{"compound": "α-quartz SiO2(10-10) with 7.6 vicinal silanols per nm²", "system": "surface O atom (bonded to H and Si, and to Ga of the adsorbate; donating an H bond to O; level with the adsorbate-free surface's top heavy atom) beside intact adsorbed GaMe3, coverage 0.76 per nm²", "method": "PBEsol ΔSCF on r²SCAN+rVV10 geometries", "remark": "its lab check passed, but had no case like this", "BE(O 1s) relative to E_vac of the surface prior to adsorption (single-line experimental calibration) [eV]": 538.37, "O 1s chemical shift referenced to the substrate's own O 1s line [eV]": 0.29}